DFT results

| crystal | space group | case | method | remark | result |
|---|---|---|---|---|---|
| GdZnSi | P-6m2 | - | WC | - | theoretical band gap 0.00 eV |
| In2Si2O7 (indium disilicate) | C2/m, #12 | +0.8% uniaxial strain along [001] | DFT (PBEsol) | doubtful | hole mass (harmonic mean over directions) 2.002 m_e |
| Cd3Mg3TeS3Se2 | Cm, #8 | - | SevenNet-l3i5 (machine-learned potential) | - | lowest optical phonon at the zone centre (negative if imaginary) 39.55 cm⁻¹ |
| Hg2WMoN4 | P-6m2 | - | DFT (PBEsol) | - | formation energy 0.05 eV per atom |
| YWN3 | C2/c, #15 | at 2.5 GPa | r2SCAN meta-GGA | - | volume 14.5 Å³ per atom |
| MnAu2Ga | Fm-3m | on the lattice of MnRh2Ga | r2SCAN meta-GGA | - | magnetic moment 0.97 μB per atom |
| PdCu6Ge | P-6m2, #187 | - | vdW-DF3-opt1 | doubtful: it includes the strain energy of another functional's geometry | formation energy -0.06 eV per atom |
| Pt2ZrTeSe5 | Cm, #8 | - | MACE-MPA-0 (machine-learned potential) | - | bulk modulus 22 GPa |
| Zr4RhMn | I422, #97 | - | N12 | - | volume 19.1 Å³ per atom |
| Ta5C6 | Cmmm | on the lattice of Ta5B6 | r2SCAN meta-GGA | - | density of states within about 0.4 eV of the Fermi level 0.317 states/eV per atom |
| Na2HgSnSSe3 | Cm, #8 | - | PET-OMAD-S (machine-learned potential) | - | shear modulus (Hill average) 8.17 GPa; Young's modulus (Hill average) 22.17 GPa; Poisson's ratio (Hill average) 0.357; longitudinal speed of sound in a polycrystal 2.731 km/s; transverse speed of sound in a polycrystal 1.287 km/s; elastic Debye temperature 144.3 K |
| Ba3Fe2CuO8 | Pmmm | - | optB88-vdW | - | density of states within about 0.4 eV of the Fermi level 0.297 states/eV per atom; spin polarisation near the Fermi level -33.27 %; largest spin moment on one atom 2.941 μB |